Simulation summary

Crystal & Symmetry & Case & Functional & Remark & Excess energy over the bulk crystal (0 K) [eV/atom] & Excess energy per nominal surface area (0 K) [J/m²] \\
\hline
Ti & P63/mmc & free-standing 0.87 nm diameter [2-1-10] nanowire, 10 atoms per repeat & RPBE on rescaled r2SCAN geometries & not checked against measurements & 0.935 & 1.84 \\
tantalum heminitride & P$\bar{3}$m1 & free-standing [0001] nanowire (d = 0.79 nm), 18 atoms per unit cell, composition Ta$_{12}$N$_{6}$ & PBEsol on rescaled r2SCAN geometries & not checked against measurements & 1.378 & 3.29 \\